Computed values

the gas-phase reaction Mo(MeCp)(CO)(NO) + Si(OH)(CH3)(OSiH3)2 → MoH(OSi(CH3)(OSiH3)2)(MeCp)(CO)(NO), second reactant: a molecular model of a silanol beside a methyl; surface modeled: a low-k organosilicate by transition-state theory with Eckart tunneling on PW6B95-D3(BJ)//ωB97X-D3(BJ) (remark: not checked against measurements; overstated, as the saddle lies below the reactants) -> log10(k∞/cm³ molecule⁻¹ s⁻¹) at 100 °C -12.3, log10(k∞/cm³ molecule⁻¹ s⁻¹) at 200 °C -13.4, log10(k∞/cm³ molecule⁻¹ s⁻¹) at 300 °C -14.1, log10(k∞/cm³ molecule⁻¹ s⁻¹) at 400 °C -14.6